Calculated properties

Formula; Space group; System; Functional; Remark; Result
isolated Cr adatom on O-terminated TiN(111) (a full O monolayer in place of the next N layer); -; -; RPBE; "the same calculation in r2SCAN+rVV10 missed its lab check on barriers; an idealized termination"; hopping barrier along the easiest diffusion direction 0.142 eV
amorphous SiO2 with 4.1 OH/nm²; -; "band of the O-H stretch of weakly hydrogen-bonded OH bonded to Si (mixed with the O-H stretch of hydrogen-bonded OH bonded to Si; one mode per cell) at the reacting site before the step O-H* + O-Si(nPr)Cl2* → (O)2Si(nPr)Cl* + HCl (earlier: Si(nPr)Cl3 binds at O-H and loses Cl as HCl), 1.5 nm² cell"; PBEsol; "not checked against measurements; one small patch, and a learned potential made the glass"; absolute IR intensity A per cell (E-field perpendicular to the surface) 2.6 km/mol
amorphous multicomponent oxide with In, Ga and Zn cations in a mole ratio of 2:1:3; -; "In atom (bonded to 5 O; to 6 O without the defect; 2.54 Å from the defect) at an O vacancy (charge 0; the missing O was bonded to 3 In and 1 Zn; nearest metals In at 1.9 Å, Zn at 2.3 Å, In at 2.4 Å, In at 2.5 Å and Zn at 2.8 Å)"; HSE06 on r2SCAN geometries; "such values missed their lab check, which had only other elements; a learned potential made the glass; it may ionize in a larger cell"; C_Q(¹¹⁵In) 252 MHz
2H-AlN; -; Ti(Al), charge 0, spin 1/2, about Cs symmetry, nucleus: Al with 4 N at 1.87 to 1.90 Å, 3.13 Å from the atom with the most spin, mean of 2 alike; HSE06; the isotropic part lacks core polarization; "principal ²⁷Al hyperfine coupling of smallest magnitude 9.29 MHz; intermediate-magnitude principal value of the ²⁷Al hyperfine tensor 9.68 MHz; ²⁷Al principal hyperfine constant Aii (largest in magnitude) 12.4 MHz"
amorphous In-Zn oxide (In:Zn = 1:5); -; "O atom (bonded to 2 In and 1 Zn; 3.46 Å from the defect) at interstitial H (charge -1; as a hydroxyl; nearest metals Zn at 2.5 Å, Zn at 2.5 Å, Zn at 2.5 Å, Zn at 2.6 Å and Zn at 3.1 Å)"; LAK on r2SCAN geometries; "such values missed their lab check; a learned potential made the glass; it may ionize in a larger cell; metals trap two of the electrons, and in HSE06 such forms are almost never as stable as charge +1"; ¹⁷O quadrupole coupling constant (C_Q) 4.00 MHz
NF3 on unpassivated InP(110); -; coverage 0.68 per nm², reacted: split into N (on In and P), 2 × F (on P) and F (on In), 3 F-N bonds opened; HSE06-D3//r2SCAN+rVV10; "the same calculation in r2SCAN+rVV10 missed its lab check; other products may be lower"; E_ads for reactive adsorption from the gas phase (negative if exothermic) -7.98 eV
the reaction Ir(CH2CHCHCH2)* + O* → Ir(CH2CHCHCH)* + OH* on Ir(100); -; -; harmonic transition-state theory on optB88-vdW//rev-vdW-DF2; the same calculation in rev-vdW-DF2 missed its lab check on barriers; "log10 k_fwd (s⁻¹ per site, unit coverages) at 200 °C 2.1; log10 k_fwd (s⁻¹ per site, unit coverages) at 300 °C 4.0; log10 k_fwd (s⁻¹ per site, unit coverages) at 400 °C 5.3; log10 of the reverse reaction rate per site in s⁻¹ at unit coverages and 300 °C 3.3"
cubic GaAs; -; Ir(i), charge +2, spin 1/2, about Cs symmetry, nucleus: As with 1 Ir at 2.44 Å and 3 Ga at 2.48 Å, 2.44 Å from the atom with the most spin; r2SCAN on HSE06 geometries; -; "CQ(⁷⁵As) 18.2 MHz; ∫(ρ↑ − ρ↓) dV over the atom's Voronoi cell 0.131 electrons"
WSi2; I4/mmm; Cl migration by the interstitial mechanism, in the fastest direction, within the (001) plane, under 1 bar each of HCl and H2, as if the solution stayed dilute and no compound formed; PBEsol + harmonic transition-state theory on rescaled r2SCAN geometries and vibrations; not checked against measurements; "base-10 logarithm of the permeability in atoms per meter per second at 100 °C -128.7; base-10 logarithm of the permeability in atoms per meter per second at 400 °C -63.7; base-10 logarithm of the permeability in atoms per meter per second at 800 °C -33.5"
amorphous In-Ga-Zn oxide (In:Ga:Zn = 4:1:1); -; "O atom (bonded to 1 In, 1 Ga and 1 Zn; 3.74 Å from the defect) at an O vacancy with one H 3.2 Å away (charge -1; as H on metal; the missing O was bonded to 2 In, 1 Ga and 1 Zn; the metals nearest to the vacant site are Ga at 1.5 Å, In at 1.9 Å, In at 2.1 Å, Ga at 3.7 Å and In at 3.8 Å)"; HSE06 on r2SCAN geometries; "such values missed their lab check; a learned potential made the glass; it may ionize in a larger cell; metals trap two of the electrons, and in HSE06 such forms are almost never as stable as charge +1; includes a lasting rearrangement of the glass"; ¹⁷O quadrupole coupling constant (C_Q) 3.45 MHz
amorphous indium zinc oxide with an atomic In:Zn ratio of 1:1; -; "O atom (bonded to 2 In and 1 Zn; 1.81 Å from the defect) at interstitial H (charge +1; as a hydroxyl; nearest metals In at 2.6 Å, In at 2.7 Å, In at 2.8 Å, Zn at 3.0 Å and In at 3.1 Å)"; r2SCAN; "such values missed their lab check; a learned potential made the glass"; "¹⁷O quadrupole coupling constant (C_Q) 3.80 MHz; EFG asymmetry parameter η 0.66"
fluorinated monoclinic HfO2(001), with 7.6 bridging F per nm²; -; "S atom (bonded to 2 H, and to Hf of the surface; donating an H bond to O) of intact adsorbed H2S, coverage 0.95 per nm²"; PBEsol ΔSCF on r2SCAN+rVV10 geometries; "not checked against measurements; one of several forms of this termination; the surface is metastable, as it has a lower form"; sulfur 2p3/2 core-electron binding energy shift (ΔCEBE) from S bonded to 2 H in gaseous H2S -0.43 eV
AbA CaC AbA CaC AbA stacking polytype of 5-layer WS2; -; sites lettered from the bottom, anions in capitals; optB86b-vdW; "not checked against measurements; this method probably binds layers somewhat too strongly"; interlayer binding energy per unit area per interface 25.10 meV/Å^2
diamond cubic Si; -; Au(Si)-Bi(Si) associate, charge -1, spin 1/2, about C1 symmetry, nucleus: Si with 3 Si at 2.32 to 2.36 Å and 1 Au at 2.37 Å, 3.91 Å from the atom with the most spin; HSE06; the isotropic part lacks core polarization; "²⁹Si a_iso -84.1 MHz; silicon-29 dipolar hyperfine coupling constant (A∥ − A_iso)/2 -21.0 MHz"
GaP; F-43m; interstitial Ni at the P core of the Lomer edge dislocation, Burgers vector 1/2⟨110⟩, line along ⟨110⟩, glide plane (001), core structure: 5/7 ring, one defect per 15.4 Å of line; HSE06 on r2SCAN geometries; "the same calculation in r2SCAN missed its lab check in Si; the crystal between the cell's cores is strongly sheared"; "binding energy to the dislocation (positive = attractive) at a Fermi level 0.37 eV above the VBM 0.22 eV; binding energy to the dislocation (positive = attractive) at a Fermi level 1.59 eV above the VBM 1.01 eV"
the reaction Mo(CH2CHCH2)Cp(CO)2* → Mo(CH2CHCH2)(CO)2* + (Cp)* on Mo(110) precovered with 4.6 O per nm²; -; 1.75 nm² cell; harmonic transition-state theory on RPBE//rev-vdW-DF2; "the barrier may be too high, as the path starts above the reactants' lowest state; DFT didn't follow the whole path; may be too fast, as any rise to the separated fragments isn't counted"; "log10 k_fwd (s⁻¹) at 200 °C -12.0; log10 k_fwd (s⁻¹) at 300 °C -7.5; log10 k_fwd (s⁻¹) at 400 °C -4.4"
gaseous Si(vinyl)3; -; name: trivinylsilicon; G0W0@ωB97X-D3(BJ)//ωB97X-D3(BJ); not checked against measurements; "BE of occupied level 13 (levels counted from the highest, degeneracies grouped) 19.5 eV; BE of occupied level 14 (levels counted from the highest, degeneracies grouped) 24.2 eV"
monoclinic As2Se3; -; Pt(As), on the 4e site with 3 Se neighbours at a mean 2.42 Å; HSE06; "spin-orbit coupling matters here, and is left out; less sure for a partly filled d or f shell"; "ε(+1/0) − Ev 0.55 eV; Ec − ε(+1/0) 1.48 eV; ε(0/-1) − Ev 1.24 eV; Ec − ε(0/-1) 0.80 eV"
BiSbTe3; P2/m; S(Te), an ordered alloy, on the 2n site with 1 Sb + 2 Bi neighbours at a mean 3.04 Å; HSE06; -; "dNN(S–Sb) at q = 0 2.58 Å; Δr(S) from the lattice site, q = 0 0.47 Å"
amorphous InGaZnO4 with a surface OH density of 6.9 nm⁻²; -; reaction O-H* + SiH2Cl2 → O-SiH2Cl* + HCl (first ligand exchange), 1.16 nm² cell; RPBE//r2SCAN+rVV10; "not checked against measurements; one patch of a glass that a learned potential made"; "initial-state adsorption energy ΔE_ads (negative if energetically favourable) 0.27 eV; overall reaction energy ΔE (isolated reactants → isolated products) -0.17 eV; reaction energy ΔE at the best site sampled, with reactants and products at infinite separation -0.05 eV; pre-desorption reaction energy E_rxn (vs. separated reactants) -0.16 eV; energy of desorption of the volatile reaction product -0.01 eV"
Ga2O3 in the amorphous state; -; "O atom (bonded to 3 Ga; 3.22 Å from the defect) at an O vacancy with one H 2.5 Å away (charge -1; as H on metal; the missing O was bonded to 3 Ga; the metals nearest to the vacant site are Ga at 1.1 Å, Ga at 1.6 Å, Ga at 2.5 Å, Ga at 3.1 Å and Ga at 3.4 Å)"; r2SCAN; "such values missed their lab check; a learned potential made the glass; metals trap two of the electrons"; "¹⁷O quadrupole coupling constant (C_Q) 5.94 MHz; EFG asymmetry parameter η 0.12"
monoclinic ZrO2; -; C(O)-Mg(Zr) associate, charge -1, spin 1/2, on the O site with 3 Zr at a mean 2.09 Å, about C1 symmetry, nucleus: Zr with 6 O at 2.05 to 2.29 Å and 1 C at 2.61 Å, 2.61 Å from the atom with the most spin; HSE06; "this charge is never the stable one; the isotropic part is numerically unsure by about 3 MHz; the isotropic part lacks core polarization"; isotropic hyperfine parameter a for zirconium-91 -66.2 MHz
gaseous Pd(OH)(Me-amd); -; name: (N,N'-dimethylacetamidinato)(hydroxo)palladium; G0W0@ωB97X-D3(BJ)//ωB97X-D3(BJ); not checked against measurements; "BE of occupied level 19 (levels counted from the highest, degeneracies grouped) 21.5 eV; BE of occupied level 20 (levels counted from the highest, degeneracies grouped) 23.4 eV; BE of occupied level 21 (levels counted from the highest, degeneracies grouped) 24.2 eV; BE of occupied level 22 (levels counted from the highest, degeneracies grouped) 26.9 eV; BE of occupied level 23 (levels counted from the highest, degeneracies grouped) 28.0 eV; BE of occupied level 24 (levels counted from the highest, degeneracies grouped) 29.7 eV"
WF6 on an initially clean, non-crystalline Al2O3 surface; -; coverage 0.90 per nm², reacted: split into WF5 (on Al and O) and F (on Al), 1 W-F bond opened; rev-vdW-DF2//r2SCAN+rVV10; "not checked against measurements; one small patch, and a learned potential made the glass; other products may be lower"; E_ads for reactive adsorption from the gas phase (negative if exothermic) -2.84 eV
first intermediate in the aqueous cleavage of the Si-O bond of Si(OH)3-OH by water (helped by H2PO4⁻); -; "3 further explicit waters, etchant at 1 mol/L, associative path; at this point: adduct"; B3LYP-D4/C-PCM; -; silicon–oxygen separation along the bond to the leaving group 1.682 Å
H-covered Ge(111); -; "reaction GaCl3(g) + H* → GaCl2* + HCl(g) (exchange with a surface group; the two bonds swap partners) at a surface Ge atom, 1.25 nm² cell"; transition-state theory on RPBE//r2SCAN+rVV10; not checked against measurements; "log10 of the reaction rate per free site in s⁻¹ from the gas at 1 Torr and 300 °C -9.6; log10 of the reaction rate per free site in s⁻¹ from the gas at 1 Torr and 400 °C -7.8; log10 of the reaction rate per free site in s⁻¹ from the gas at 1 Torr and 500 °C -6.5"
the first transition state in the aqueous cleavage of the Si-N bond of Si(CH2SiH3)(OH)2-NHSiH3 (a cluster model of SiCN) by H2PO4⁻; -; "3 further explicit waters, etchant at 1 mol/L, associative path; at this point: Si-O forms"; ωB97M-V/SMD//B3LYP-D4; -; "Si-N Wiberg bond order (bond to the leaving group) 0.54; partial charge on the central Si from IAO population analysis 1.79 e; IAO partial charge of the leaving nitrogen atom -0.94 e; Wiberg bond index (WBI) for the incipient Si–O bond 0.07"
amorphous multicomponent oxide with In, Ga and Zn cations in a mole ratio of 2:3:1; -; "Ga atom (bonded to 4 O; 3.11 Å from the defect) at interstitial H (charge -1; as H on metal; nearest metals In at 1.7 Å, In at 3.0 Å, Ga at 3.1 Å, Ga at 3.3 Å and Ga at 3.6 Å)"; r2SCAN; "not checked against measurements; a learned potential made the glass; usually not the lowest form at this charge; without the cell's charged background, about 0.2 eV higher per unit of positive charge; with the core hole its sign may differ"; "initial-state contribution to the Ga 1s binding energy shift from the average over Ga atoms in the defect-free film -0.10 eV; Ga 1s BE shift (initial state only, same atom, defective minus pristine) -0.14 eV"
γ-InSe (R3m) with Cd on 6.25% of the In sites (1.1×10²¹ cm⁻³); -; bulk layered crystal, periodic array of neutral dopants, site beside 3 Se and 1 In (in its layer's lower half, along z), at the undoped r2SCAN+rVV10 lattice, site symmetry 3m, no spin-orbit coupling; TASK on r2SCAN+rVV10 geometries; "not checked against measurements; another form is close in energy, and other methods may prefer it"; "total spin moment per impurity 0.39 Bohr magnetons; spin magnetic moment at the Cd site 0.02 Bohr magnetons; moment carried by the atoms neighbouring cadmium 0.11 Bohr magnetons"
first intermediate in the aqueous cleavage of the Si-O bond of Si(CF3)(OH)2-OSiH3 (a cluster model of a low-k film or a silane's monolayer) by water; -; "3 further explicit waters, in pure water, associative path; at this point: adduct"; B3LYP-D4/C-PCM; -; silicon–oxygen separation along the bond to the leaving group 1.651 Å
cubic Y2O3; Ia-3; Al(Y), charge +1, spin 1/2, on the Y site with 6 O at a mean 2.28 Å, about C1 symmetry; PBEsol on HSE06 geometries; -; "combined contribution of all aluminum atoms to the net spin magnetisation 0.00 electrons; combined contribution of all oxygen atoms to the net spin magnetisation 1.03 electrons; combined contribution of all yttrium atoms to the net spin magnetisation -0.02 electrons"
interstitial Bi in porous organosilicate glass (SiCOH) (methyl:Si ratio 2:3); -; mean over cells' lowest sites; HSE06 on r2SCAN geometries; "not checked against measurements; the glass is a bond-switching model"; "ε(+2/+1) − Ev 1.48 eV; ε(+1/0) − Ev 3.01 eV; ε(0/-1) − Ev 5.68 eV"